Calculated properties

Crystal; Theory; Remark; Thermochemical threshold energy at 0 K [eV]
reaction InHI2(g) + e⁻ → InI2⁻(g) + H(g); B2GP-PLYP-D3(BJ)//ωB97X-D3(BJ); not checked against measurements; -0.73